First-principles data

| crystal | symmetry | case | functional | remark | result | observed |
|---|---|---|---|---|---|---|
| TiSe$_{2}$ (titanium(IV) selenide) | - | 2D sheet | PBE | - | lattice constant a 3.538 Å; thickness t measured between outermost atomic centres 3.099 Å | - |
| BaAu$_{5}$ | P6/mmm, no. 191 | - | r2SCAN | doubtful: the k-mesh, or the interpolation on it, may be too coarse | lattice constant a 5.870 Å; unit-cell parameter c 4.483 Å | a = 5.69, c = 4.54 Å (CaZn5 type) |
| CaF2-type nickel disilicide | - | As replacing Si (As$_\text{Si}$), 1 in 16 | PBE | - | lattice constant a 5.477 Å; average bond length at the dopant site (4 nearest neighbors) 2.427 Å; relative variation of the volume per atom 1.872 % | - |
| Ga$_{4}$TeSe$_{2}$S | P3m1, no. 156 | - | PBE+D3(BJ) | - | lattice constant a 3.824 Å; unit-cell parameter c 15.86 Å | - |
| Pt$_{3}$Au$_{2}$Cu | C2/m, no. 12 | - | PBEsol | - | lattice constant a 9.354 Å; b 2.774 Å; unit-cell parameter c 7.656 Å; D$_{calc}$ 19.19 g/cc; average nearest-neighbor distance 2.692 Å; β angle of the conventional unit cell 114.8 deg | - |
| Ta$_{2}$Nb$_{3}$N$_{5}$ | P$\bar{6}$m2, no. 187 | - | PBEsol | - | lattice constant a 2.931 Å; unit-cell parameter c 14.32 Å | - |
| LaYO$_{3}$ (lanthanum yttriate) | P3m1, no. 156 | Ti replacing Y (Ti$_\text{Y}$), under -1.2% of biaxial strain in the (0001) plane, 25% Ti | PBE | - | lattice constant a 3.767 Å; unit-cell parameter c 6.200 Å; average bond length at the dopant site (4 nearest neighbors) 1.903 Å; relative variation of the volume per atom 1.059 % | - |
| alpha-AgGaO2 | R-3m | S substituting for O, 1 in 14 | r2SCAN | - | lattice constant a 3.026 Å; unit-cell parameter c 18.96 Å; average bond length at the dopant site (4 nearest neighbors) 2.285 Å; relative variation of the volume per atom 4.165 % | - |